r2SCAN+rVV10 gives a (010) slab of Cd₃TeSe₂ (Fdd2, #43) (top layer Se, then Cd₂Te, from the bulk band edges) an electron affinity of 4.8 eV.
r²SCAN predicts that a (10-11) slab of β-MoSi₂ (P6₂22, #180) (top layer Si, then MoSi, from the bulk band edges) has an electron affinity of 4.2 eV.
r²SCAN predicts that a (110) slab of CuAlSeS (Cc, #9) (top layer S, then Al, S and Al, from the bulk band edges) has an electron affinity of 3.6 eV.
r2SCAN+U gives a (110) slab of Sr₃Fe₂O₅ (Cmmm, #65) (top layer a half layer of Sr, then O, Sr and O, from the bulk band edges) an electron affinity of 1.4 eV.
HSE06 gives a (10-1) slab of C₁₀H₁₂FeN₆O₂PdS₄ (P-1, #2) (top layer H, then CN (out of CHN), N, 2 H, a half layer of C, 2 C, a half layer of H, H, C, N, CH (out of CHN) and HS, from the bulk band edges) an electron affinity of 4.8 eV.
r²SCAN predicts that a (10-10) slab of ZnS (P6₃mc, #186) (top layer Zn₇S₇, then Zn₇S₇, from the bulk band edges) has an electron affinity of 3.9 eV. When ZnS (zincblende, F-43m) is measured, the electron affinity is 3.9 eV.
r2SCAN+rVV10 predicts that a (131) slab of Sr₆Te₃SeS₂ (C2/m, #12) (top layer Sr₆Te₃SeS₂, then Sr₆Te₃SeS₂, from the bulk band edges) has an electron affinity of 2.4 eV.
r²SCAN gives the (112) surface of CuAu-ordered Ga2AsP (P-4m2) (ending in Ga2AsP over Ga2AsP, from the bulk band edges) an electron affinity of 3.7 eV.
r²SCAN gives a (110) slab of Ga₄As₃P (P-43m, #215) (top layer Ga₂AsP, then Ga₂As₂, from the bulk band edges) an electron affinity of 3.9 eV.
HSE06 gives the (110) surface of Ag2HgGeTe4 (I-4) (ending in Te over AgHg, from the bulk band edges) an electron affinity of 5.3 eV.
HSE06 gives a (111) slab of TeSe₂ (C2/m, #12) (top layer a half layer of TeSe₂, then TeSe₂, from the bulk band edges) an electron affinity of 4.0 eV.
r²SCAN predicts that a (11-20) slab of Cu₃VTe₃Se (R3m, #160) (top layer a half layer of Cu₂Te₂, then CuVTeSe, from the bulk band edges) has an electron affinity of 3.7 eV.
r²SCAN gives the (010) surface of perovskite SrHfS3 (Pnma) (ending in SrS over S, from the bulk band edges) an electron affinity of 2.6 eV.
HSE06 predicts that a (010) slab of Sr₂AgAuO₄ (C2/m, #12) (top layer a half layer of Sr, then O, from the bulk band edges) has an electron affinity of 0.3 eV.
HSE06 gives a (110) slab of Ag₂CdSiSeS₃ (Cm, #8) (top layer a half layer of Se, then Cd, from the bulk band edges) an electron affinity of 4.0 eV.
r²SCAN gives a (010) slab of Bi₆Cr₂O₁₅ (Ccc2, #37) (top layer O, then Bi, from the bulk band edges) an electron affinity of 4.0 eV.
r²SCAN predicts that a (100) slab of Hf₃GeO₈ (P-43m, #215) (top layer 2 O, then 2 Hf, from the bulk band edges) has an electron affinity of 3.2 eV.
r²SCAN gives a (011) slab of SrGe₂O₅ (C2/c, #15) (top layer O, then O, O and SrO, from the bulk band edges) an electron affinity of 3.2 eV.
HSE06 gives the (11-20) surface of Ni2GaSbO6 (R3) (ending in O over O and O, from the bulk band edges) an electron affinity of 5.4 eV.
HSE06 gives a (0001) slab of Sr₃ZnTa₂O₉ (P-3m1, #164) (top layer a half layer of Zn, then Sr, from the bulk band edges) an electron affinity of 0.6 eV.
r2SCAN+rVV10 predicts that the (100) surface of NiC6N2H4Br2 (Pmc21) (ending in half a plane of Br over NiC6N2H4, from the bulk band edges) has an electron affinity of 4.6 eV.
r2SCAN+U predicts that a (010) slab of Zn₃V₄(PO₄)₆ (P-1, #2) (top layer O (out of VO₃), then VO₂ (out of VO₃) and P, from the bulk band edges) has an electron affinity of 4.5 eV.
r²SCAN gives the (2-1-11) surface of BiB2O4F (P32) (ending in O over BO, from the bulk band edges) an electron affinity of 2.2 eV.
r2SCAN+U+rVV10 gives the (10-17) surface of molysite (FeCl3) (R-3) (ending in Cl over Cl and Fe, from the bulk band edges) an electron affinity of 5.9 eV.